Calculated properties

We ran DFT-r2SCAN on the S-As pair (S_O–As_Si) in α-quartz silica (minimum-energy configuration at every charge state) (remark: not checked against measurements) and found that its E(0/-) - E_VBM is 3.39 eV, its ∂(ε(0/-1) − E_VBM)/∂P is 33 meV/GPa and its shift per unit pressure of the (0/-1) trap depth measured from the conduction band edge, EC − ET is 60 meV/GPa.

We ran DFT-HSE06 on a vacancy on the O sublattice in theta-alumina (O site with Al coordination number 3 and average bond distance 1.83 Å, supercell moment 1 μB for charge +1, 0 μB for charge 0, metastable atomic arrangement for charge 0) (remark: one charge is never the lowest (negative U)) and found that its E(+/0) - E_VBM is 3.32 eV and its E_CBM - E(+/0) is 3.25 eV.